DFT results

LAK ΔSCF on r²SCAN geometries predicts that an In atom (with a share of the trapped electrons; neighbours O at 2.16, 2.17, 2.23 and 2.28 Å; nearest metal In at 2.88 Å; 1.66 Å from the defect) at an O vacancy (charge 0; the missing O was bonded to 3 In; nearest metals In at 1.7 Å, In at 1.8 Å, In at 2.2 Å, In at 3.2 Å and Ga at 3.6 Å) in a-InGaZnO (In:Ga:Zn = 3:1:1) (remark: not checked against measurements; a learned potential made the glass) has a ΔBE(In 3d) relative to the In mean in the defect-free film of -0.32 eV.
r²SCAN + Boltzmann transport with a constant relaxation time predicts that inverse perovskite Ba3PbO (Pm-3m) (r2SCAN structure) (remark: this method missed its lab check on Hall coefficients for a constant mean free path; without dispersion, so weakly bound layers or chains may lie too far apart; its Fermi surface is small, so slight doping could change this greatly; it has a gap, or nearly one, in some functional, so may be no metal; the mean Hall coefficient's sign depends on the scattering that is assumed; may not be converged) has an ordinary Hall coefficient R0 in the weak-field limit at 295 K (negative for electron-like carriers) of 349 ×10⁻¹⁰ m³/C.
r²SCAN+rVV10 predicts that the Pd_3 cluster on α-Al₂O₃(0001) hydroxylated with 15.3 bridging OH per nm² (lowest form found, unreacted with the surface) (remark: this method missed its lab check) has an Eb/n relative to isolated adatoms (positive = attractive) of 0.66 eV, an adatom detachment energy (one atom, final state an isolated adatom) of 1.66 eV and an energy released per atom on forming the adsorbed cluster from free gas-phase atoms (positive if exothermic) of 2.04 eV.
rev-vdW-DF2 gives substitutional Si on the B site next to V_N in suspended monolayer h-BN (remark: not checked against measurements) a formation energy when neutral (from diamond-structure Si, α-B and N2 gas) of 7.17 eV.
a mean-field microkinetic model on r²SCAN+rVV10//rev-vdW-DF2 (worse than guessing on published processes) predicts that three-step thermal Rh ALD on Rh(111) (Rh(acac)(COD) → O₃ → H₂) (doses: 10 Pa for 2 s then 100 Pa for 10 s then 100 Pa for 10 s, with 5 s purges, acac: acetylacetonate, cod: 1,5-cyclooctadiene) (remark: this model missed its lab check; the model has no sink for the precursor's carbon, so any that stays limits growth; the slab's lower magnetic state isn't used; no growth of Rh; that may be false, as this functional puts deposition too far uphill; not yet steady) has a net Rh loading per cycle at T = 100 °C of 0.0074 atoms/nm².
optB88-vdW//rev-vdW-DF2 predicts that the dissociation step *HCOOH → *HCO + *OH on O/Mo(110) with 10.7 O atoms per nm² already on the surface (1.12 nm² cell) (remark: the same calculation in rev-vdW-DF2 missed its lab check on clean surfaces' barriers; the layer has a lower arrangement that the search missed; the barrier may be far too high, as the path may not begin at the reactant's lowest pose; counts from the reactant's rearranged layer; the top may be too high, as its layer is in a higher form than the reactant's; any barrier to entering the layer is left out) has an apparent activation barrier, referenced to the gas-phase reactant of -0.32 eV.
PBEsol + Boltzmann transport with electron-phonon scattering predicts that theta-CuGa₂ (remark: the same calculation in r2SCAN missed its lab check) has a ρph along the a axis at 295 K of 6.29 uOhm cm, an electron-phonon resistivity at 295 K along [001] of 8.50 uOhm cm, a resistivity due to phonon scattering at T = 295 K (1/σ_avg, with σ averaged over directions) of 6.89 uOhm cm and an electron mean free path at 295 K, ρλ/ρph of 14.0 nm.
optB88-vdW//rev-vdW-DF2 gives the reaction Ir(EtCp)(cod)* + O* → Ir(EtCp)* + cyclo[CH(O)CH2CH2CHCHCH2CH2CH]* on Ir(111) (cod: 1,5-cyclooctadiene) (remark: this method puts whole depositions too far uphill) a ΔrE for separately adsorbed species of -1.76 eV.
DFT-r2SCAN gives a Ga atom (bonded to 5 O; 3.81 Å from the defect) at interstitial H (charge +1; as a hydroxyl; nearest metals Ga at 2.5 Å, Ga at 2.5 Å, Zn at 2.5 Å, Zn at 2.5 Å and Ga at 2.6 Å) in amorphous Ga-Zn oxide (Ga:Zn = 5:1) (remark: not checked against measurements; a learned potential made the glass; includes a lasting rearrangement of the glass; without the cell's charged background, about 0.2 eV higher per unit of positive charge; with the core hole its sign may differ) an initial-state Ga 1s binding energy relative to the average for gallium in the defect-free film of 0.04 eV and a change in the atom's initial-state Ga 1s binding energy on introducing the defect of -0.05 eV.
RPBE on rescaled PBEsol geometries gives the step along [-12-10] on the (10-10) surface of Ru (P63/mmc) (unreconstructed, terrace ending in a close pair of planes, one layer high, from the vicinal (20-21) surface with terraces 8.5 Å wide, lowest-energy edge termination in PBEsol, whose least coordinated atom is Ru with 8 neighbours) (remark: such dipoles came out smaller than the few measured ones) a step dipole per period along the edge (positive values lower the work function) of -0.040 D.
r²SCAN+rVV10 predicts that a superlattice of alternating rutile TiO₂ and ZrO₂ layers in the (001) orientation (2 and 1 cation planes in turn, stress-free, space group C2/c) (remark: not checked against measurements; the rutile cell can't hold a distortion that may lower it; its symmetry isn't settled) has a Zr effective coordination number of 6, a max. Zr displacement from ideal site of 0.05 Å and a max. O displacement from ideal site of 0.11 Å.
r²SCAN+rVV10 gives silicon-doped HfO₂ in the polar Pca2_1 phase, Si on 6.25% of cation sites ((001) film at +1% biaxial strain, one quasi-random Hf30Si2O64 cell, lowest unconstrained path found for polarization reversal in 32 formula units) (remark: the polar phase is strongly distorted) a VTS per cation of 33.51 Å^3 and a calculated bandgap energy (at the transition state) of 4.94 eV.
HISS predicts that Al₂O₃/Al₀.₂₅Ga₀.₇₅N(0001) interface with a nearby oxygen vacancy (1.1 Å into the amorphous Al2O3 from interface 1, the Ga face, (0001), of Al0.25Ga0.75N against Al2O3, at a site bonded to 2 Al + 1 Ga, Fermi level at the VBM of Al0.25Ga0.75N, against O2 molecules) (remark: one site in one model; not checked against measurements) has a formation energy of the defect with charge q = +1 of 2.69 eV and a formation energy of the defect with charge q = 0 of 5.94 eV.
PBEsol + defect scattering theory predicts that the tantalum self-interstitial (Taᵢ) in hexagonal TaSi₂ (P6₂22, hexagonal) (remark: not checked against measurements; less reliable, as a host atom has left its site) has a Δρ0,avg/c in the dilute limit of 73.2 μΩ cm per at.%.
r²SCAN-D4//ωB97X-D3(BJ) gives the gas-phase dissociative electron attachment e⁻ + SnCl3I → SnCl2I⁻ + Cl (remark: not checked against measurements) a thermochemical threshold at 0 K of -0.50 eV.
r²SCAN+rVV10 gives (cyclopentadienyl)tris(dimethylamido)hafnium adsorbed on a full inhibitor layer of benzotriazole (bound by benzotriazole + NH2* → C6H4N3* + NH3; 3.4 per nm²), less one molecule per cell, on amorphous Si₃N₄ surface with 4.3 NH₂ nm⁻² and 4.3 NH nm⁻² (1.16 nm² cell) (remark: not checked against measurements; one patch of a glass that a learned potential made; the slab has a lower form) an energy change on adsorption of the intact molecule (negative if bound) of -0.99 eV.
HSE06 on r²SCAN geometries gives a Ga atom (bonded to 4 O at 1.79 to 1.87 Å) in InGaZnO₄ in a low-density amorphous state at 5.24 g/cm³ (defect-free, quenched sample 2) (remark: such values missed their lab check; a learned potential made the glass) a ⁷¹Ga C_Q of -20.6 MHz.
r²SCAN-D4//ωB97X-D3(BJ) predicts that the gas-phase ion-pair formation e⁻ + FeCpCl(CO) → FeCp(CO)⁺ + Cl⁻ + e⁻ (remark: not checked against measurements; a ground state's spin is unsure) has a thermochemical threshold at 0 K of 7.32 eV.
harmonic transition-state theory on RPBE//rev-vdW-DF2 predicts that the H dissociation step SiH₂N(C(CH₃)(NCH(CH₃)₂))(CH(CH₃)₂)(ad) → SiHN(C(CH₃)(NCH(CH₃)₂))(CH(CH₃)₂)(ad) + H(ad) on the Co/Si-terminated CoSi₂(110) slab has a lg(k_fwd/s⁻¹) at 200 °C of 13.0, a lg(k_fwd/s⁻¹) at 300 °C of 13.1, a lg(k_fwd/s⁻¹) at 400 °C of 13.1 and a log10 of the reverse rate constant in s⁻¹ at 300 °C, per site at unit coverages of 12.7.
RPBE predicts that a near-interface Si dangling-bond defect backed by one N and two C at nitrided SiO2 on 4H-SiC(11-20) (0.6 Å into the 4H-SiC from interface 1, total charge 0, reaction: Si-H → bare Si + H in a nearby bond) (remark: one path at one site in one model; the bonds that change differ from those named; the same calculation in HSE06 missed its lab check) has an activation energy of the forward reaction of 3.04 eV, a reverse barrier of 0.51 eV and a ΔE = E_final − E_initial of 2.53 eV.
DFT-r2SCAN gives a substitutional copper impurity at the titanium site (Cu_Ti) in tetragonal BaTiO₃ (P4mm, tetragonal) (remark: the perfect host is probably unstable at 0 K) a QTAIM charge of the Cu atom with the defect in the -1 charge state of 1.42 e, a QTAIM charge of the Cu atom with the defect in the -2 charge state of 1.23 e and a QTAIM charge of the Cu atom with the defect in the -3 charge state of 0.87 e.
r²SCAN+rVV10 predicts that the reaction O-H* + SiMe3Cl + NMe3 → O-SiMe3* + NMe3·HCl (first ligand exchange) on α-cristobalite SiO₂(101) with single silanols (one OH per surface Si) at 4.9 per nm² (1.63 nm² cell) has a bond distance of the new Si-O bond in the product state of 1.67 Å.
ωB97M-V//ωB97X-D3(BJ) gives the gas-phase dissociative ionization e⁻ + C6F14 → CF3CF2CFCF2CF2CF3 + F⁺ + 2 e⁻ (parent molecule: perfluorohexane) a thermochemical threshold at 0 K of 22.26 eV.
DFT-r2SCAN gives ZrO₂:(Gd,F) in the polar Pca2₁ phase, 6.25% cation-site Gd and 3.12% anion-site F (stress-free, one quasi-random Zr30Gd2O62F2 cell, single domain, axis 1 the long one and 3 along the polarization as counted from fluorite) (remark: not checked against measurements) an elastic constant C44 of 81 GPa, an elastic constant C55 of 76 GPa and an elastic constant C66 of 112 GPa.